## Pd4PtIn in Cmmm
DFT (r2SCAN) results
remark: metallic, and in good metals electrons carry most of the heat
bulk over shear modulus: 3.67
longitudinal sound speed: 4.35 km/s
transverse sound speed: 1.95 km/s
mean sound speed: 2.20 km/s
Debye temperature: 261 K
minimum lattice thermal conductivity: 0.73 W/(m K)

## Ba2SnSb2 in No. 36
r2SCAN+rVV10 results
field gradient Vzz (Sn): -13.9 ×10²¹ V/m²
field gradient's asymmetry (Sn): 0.04

## TlFeNpO6 in No. 163
r2SCAN+U results
sizes of spin moments (with spin-orbit coupling, Fe): 3.95 μB
sizes of spin moments (with spin-orbit coupling, Np): 0.97 μB

## Sc2TaNbGe2 in P-4m2
DFT (r2SCAN) results
absorption of a small sphere in water (400 to 700 nm): 12 μm²/μm³
absorption of a small sphere in water (700 to 1350 nm): 4.7 μm²/μm³

## Li8PbSn2 in No. 166
DFT (r2SCAN) results
calculated band gap: 0.00 eV

## Ta6RhIr5 in No. 71
DFT (r2SCAN) results
states at the Fermi level per eV per atom of its element (Ta 5d): 0.86
states at the Fermi level per eV per atom of its element (Rh 4d): 0.37
states at the Fermi level per eV per atom of its element (Ir 5d): 0.36

## Mg2Pd4Cu2B in No. 139
DFT (r2SCAN) results
colour CIELAB (L*): 82
colour CIELAB (a*): -1
colour CIELAB (b*): 11
colour CIELAB (C*): 11

## CeNF in No. 166
DFT (r2SCAN) results
volume: 14.4 Å³/atom